Within r2SCAN, H_i in amorphous InGaZnO4 generated with a cooling rate of 270 K/ps (q = -1, d(H–In) = 1.90 Å, 1.93 Å, d_min(H···O) = 2.42 Å) (remark: a learned potential made the glass; this method's wavenumbers just missed their lab check) is found to have a wavenumber of the stiffest harmonic H mode of 1384 cm⁻¹ and a QTAIM charge of H of -0.42 e.